Computed values

r2SCAN+rVV10 gives the reaction Zn-O-H* + SiH(NMe2)3 → Zn-O-SiH(NMe2)2* + HNMe2 (next cycle's ligand exchange; following O-H* + ZnMe2 → O-ZnMe* + CH4 and then O-ZnMe* + H2O → O-Zn(OH)* + CH4; the grafted Zn is bonded to one O and one OH of the surface) on α-cristobalite SiO2(101) with 4.9 single silanols per nm² (1.63 nm² cell) (remark: the reference surface relaxed to a lower form) a zero-point correction to the transition-state energy (relative to the separated reactants) of 0.07 eV and a zero-point correction to the reaction energy (from the separated reactants to the separated products) of -0.03 eV.

r2SCAN+rVV10 predicts that the reaction Ti-O + NH3 → Ti-NH2 + H-O of one molecule with one Ti-O bond in amorphous SrTiO3 (at one 1.98 Å bond picked for a low transition state and for a low product, with the attacked Ti bonded to 5 O, and the leaving O to 3 Ti and 1 Sr at angles of 96°, 107° and 156° to the bond) (remark: a learned potential made the glass; other bonds change too; the attacked bond doesn't fully break) has a zero-point correction to the transition-state energy (relative to the free gas and the empty glass) of 0.00 eV and a zero-point correction to the reaction energy (from the free gas and the empty glass) of 0.11 eV.

r2SCAN+rVV10 gives the reaction O-H* + AlMe2(OiPr) → O-AlMe(OiPr)* + CH4 (first ligand exchange) on hydroxylated m-HfO₂(-111) (2.3 terminal OH, 2.3 bridging OH and 2.3 H₂O per nm²) (1.31 nm² cell) a zero-point correction to the transition-state energy (relative to the separated reactants) of -0.03 eV and a zero-point correction to the reaction energy (from the separated reactants to the separated products) of 0.02 eV.

r2SCAN+rVV10 gives the reaction Si-O + CH3OH → Si-OCH3 + H-O of one molecule with one Si-O bond in amorphous HfSiO4 (at one 1.66 Å bond picked as typical, with the attacked Si bonded to 4 O, and the leaving O to 1 Si and 2 Hf at angles of 100° and 101° to the bond) (remark: a learned potential made the glass; the highest of 2 saddles; a higher saddle may lie on the way) a zero-point correction to the transition-state energy (relative to the free gas and the empty glass) of 0.02 eV.

r2SCAN+rVV10 predicts that the reaction Si-N + HBr → Si-Br + H-N of one molecule with one Si-N bond in Si₄₀O₄₀N₁₈C₁₀H₁₄ model of amorphous SiOCN with 11 at.% hydrogen (at one 1.73 Å bond picked as typical, with the attacked Si bonded to 3 O and 1 N, and the leaving N to 3 Si at angles of 115° and 122° to the bond) (remark: the glass is a bond-switching model; the highest of 2 saddles) has a zero-point correction to the transition-state energy (relative to the free gas and the empty glass) of 0.03 eV.